Crystal & Symmetry & Case & Theory & Remark & Result \\
\hline
wurtzite GaN & P6$_3$mc & Ge-F pair (Ge$_\text{Ga}$–F$_\text{i}$), charge 0, Cs symmetry, local vibrational mode: the 4th highest of 8 found about its light atoms, mostly of atoms other than the defect's F, in a phonon gap & r2SCAN & further local modes may be missing & fraction of the mode's kinetic energy on an N atom 2.39 Å from the defect's F (larger fraction of 2 such atoms) 0.32; proportion of the vibrational mode's kinetic energy carried by an N neighbour 2.39 Å away from the F of the defect (lesser share of 2 such neighbours) 0.29; kinetic energy distribution (KED) fraction for one germanium atom 1.95 Å from the defect's fluorine 0.05; fraction of the mode's kinetic energy on one N atom 2.30 Å from the defect F atom 0.04; fractional contribution of the defect's fluorine atom to the kinetic energy of the mode 0.03; fraction of the mode's kinetic energy on one N atom 2.31 Å from the defect F atom 0.03 \\
theta-Al$_2$O$_3$ & - & Ga-H pair (Ga$_\text{Al}$–H$_\text{i}$), charge +1, C1 symmetry, local vibrational mode: the 2nd highest of 3, a bend or wag of H across its bonds to O and O & r2SCAN & - & fractional contribution of the defect's hydrogen atom to the kinetic energy of the mode 0.96; fraction of the mode's kinetic energy on one O atom 1.09 Å from the defect H atom 0.02 \\
zinc-blende InP & F-43m & O on P's site next to Si on In's site, charge +2, Cs symmetry, local vibrational mode: the 2nd highest of 7 found about its light atoms, an asymmetric P-Si-P stretch & r2SCAN & the defect has a further local mode, which wasn't calculated & fractional contribution of the defect's silicon atom to the kinetic energy of the mode 0.62; higher of the kinetic energy distribution (KED) fractions for the 2 phosphorus atoms 2.32 Å from the defect's silicon 0.16; mode KE fraction on one P at 2.32 Å from defect Si (lower of 2 values) 0.16; fractional contribution of the defect's oxygen atom to the kinetic energy of the mode 0.03; angular deviation from ⟨110⟩ of the motion of the silicon atom in the defect 0 ° \\
4H-SiC & P6$_3$mc & Be-F pair (Be$_\text{Si}$–F$_\text{i}$), 4H polytype, charge -1, C1 symmetry, local vibrational mode: the highest of 5, mainly a stretch of C-F & r2SCAN & may lie within the host's longitudinal optical band & fractional contribution of the defect's fluorine atom to the kinetic energy of the mode 0.40; kinetic energy distribution (KED) fraction for one carbon atom 1.45 Å from the defect's fluorine 0.28; kinetic energy distribution (KED) fraction for one carbon atom 1.87 Å from the defect's beryllium 0.12; fractional contribution of the defect's beryllium atom to the kinetic energy of the mode 0.04; kinetic energy distribution (KED) fraction for one carbon atom 1.84 Å from the defect's beryllium 0.02; angle of the mode eigenvector to the crystallographic c axis at the defect's fluorine atom 5 ° \\
C & Fd$\bar{3}$m & C-C pair (C$_\text{i}$–C$_\text{i}$), charge 0, C1 symmetry, local vibrational mode: the 5th highest of 5 found about its light atoms, mostly of atoms other than the defect's C and C & r2SCAN & the defect has a further local mode, which wasn't calculated & normalised kinetic energy distribution (KED) weight of the C atom contributing 3rd most to the mode out of 3 nearby 0.07 \\
diamond-cubic Ge & - & Ga-F pair (Ga$_\text{Ge}$–F$_\text{i}$), at the measured lattice, charge 0, C1 but nearly Cs symmetry, local vibrational mode: the highest of 2, mainly a stretch of Ge-F & r2SCAN & - & fractional contribution of the defect's fluorine atom to the kinetic energy of the mode 0.90; kinetic energy distribution (KED) fraction for one germanium atom 1.86 Å from the defect's fluorine 0.08; angular deviation from ⟨111⟩ of the motion of the fluorine atom in the defect 5 ° \\
hexagonal GeO$_2$ & - & Si-Si pair (Si$_\text{Ge}$–Si$_\text{Ge}$), charge 0, C1 symmetry, local vibrational mode: the 10th highest of 16, in a phonon gap & r2SCAN & - & proportion of the vibrational mode's kinetic energy carried by the other atom of the defect's Si pair 0.31; fraction of the mode's kinetic energy on an O atom 1.63 Å from the defect's Si (larger fraction of 2 such atoms) 0.25; proportion of the vibrational mode's kinetic energy carried by an O neighbour 1.63 Å away from the Si of the defect (lesser share of 2 such neighbours) 0.14; fractional contribution of a nearby germanium atom to the kinetic energy of the mode (greater of 2 such contributions) 0.08; modal KE fraction (nearby Ge, lower value of 2) 0.07; proportion of the vibrational mode's kinetic energy carried by one atom of the defect's silicon pair 0.03 \\
cubic Y2O3 & Ia-3 & Al on Y's site next to a vacancy of O, charge +2, C1 symmetry, local vibrational mode: the highest of 3 & r2SCAN & the structure may be metastable in r2SCAN & fractional contribution of the defect's aluminum atom to the kinetic energy of the mode 0.34; fraction of the mode's kinetic energy on one O atom 1.82 Å from the defect Al atom 0.25; fraction of the mode's kinetic energy on one O atom 1.86 Å from the defect Al atom 0.07; fraction of the mode's kinetic energy on an O atom 1.83 Å from the defect's Al (larger fraction of 2 such atoms) 0.05; proportion of the vibrational mode's kinetic energy carried by an O neighbour 1.83 Å away from the Al of the defect (lesser share of 2 such neighbours) 0.03; fraction of the mode's kinetic energy on a nearby O atom 0.03 \\
zinc-blende Si$_{0.5}$Ge$_{0.5}$ & F$\bar{4}$3m & Sb-F pair (Sb$_\text{Si}$–F$_\text{i}$), an ordered alloy, charge 0, Cs symmetry, local vibrational mode: the highest of 5 found about its light atoms, mostly of atoms other than the defect's F & r2SCAN & the defect has a further local mode, which wasn't calculated & kinetic energy distribution (KED) fraction for one silicon atom 1.84 Å from the defect's fluorine 0.48; fractional contribution of a nearby germanium atom to the kinetic energy of the mode (greater of 2 such contributions) 0.08; modal KE fraction (nearby Ge, lower value of 2) 0.03 \\
HfO2 & Pca21 & Si on Hf's site next to interstitial O, charge +1, C1 symmetry, local vibrational mode: the only one, mainly a stretch of O-O & r2SCAN & - & fractional contribution of the defect's oxygen atom to the kinetic energy of the mode 0.50; mode kinetic energy fraction on O at 1.34 Å from the defect's O 0.48 \\
zircon (ZrSiO$_4$) & - & Al-H pair (Al$_\text{Si}$–H$_\text{i}$), charge 0, C1 symmetry, local vibrational mode: the highest of 4, mainly a stretch of O-H & r2SCAN & - & fractional contribution of the defect's hydrogen atom to the kinetic energy of the mode 0.94; fraction of the mode's kinetic energy on one O atom 0.98 Å from the defect H atom 0.06; angle of the mode eigenvector to the crystallographic c axis at the defect's hydrogen atom 86 ° \\
bixbyite In$_2$O$_3$ & Ia$\bar{3}$ & Ti-O pair (Ti$_\text{In}$–O$_\text{i}$), charge -1, C1 symmetry, local vibrational mode: the 2nd highest of 4, mostly of atoms other than the defect's O & r2SCAN & - & mode kinetic energy fraction on O at 2.44 Å from the defect's O 0.42; mode kinetic energy fraction on O at 2.48 Å from the defect's O 0.25; fractional contribution of the defect's oxygen atom to the kinetic energy of the mode 0.07; fraction of the mode's kinetic energy on a nearby O atom 0.04; mode kinetic energy fraction on O at 2.38 Å from the defect's O 0.04; kinetic energy distribution (KED) fraction for one titanium atom 1.79 Å from the defect's oxygen 0.03 \\
2H-WS$_2$ & P6$_3$/mmc & vacancy-H pair (V$_\text{W}$–H$_\text{i}$), 2H polytype, at the measured lattice, charge -1, Cs symmetry, local vibrational mode: the 3rd highest of 3, a bend or wag of H across its bond to S & r2SCAN & the ground state's spin is unsure & fractional contribution of the defect's hydrogen atom to the kinetic energy of the mode 0.95; fraction of the mode's kinetic energy on one S atom 1.35 Å from the defect H atom 0.04; angle of the mode eigenvector to the crystallographic c axis at the defect's hydrogen atom 89 ° \\
ordered Hf$_{0.5}$Zr$_{0.5}$O$_2$ & Pc & C-Si pair (C$_\text{O}$–Si$_\text{Hf}$), polar orthorhombic phase, Hf and Zr in alternate (001) planes, charge +2, at a 4-fold site of O, C1 symmetry, local vibrational mode: the highest of 3 & r2SCAN & - & fractional contribution of the defect's carbon atom to the kinetic energy of the mode 0.70; fraction of the mode's kinetic energy on one O atom 1.44 Å from the defect C atom 0.16; fractional contribution of the defect's silicon atom to the kinetic energy of the mode 0.08; fraction of the mode's kinetic energy on one O atom 1.50 Å from the defect C atom 0.05 \\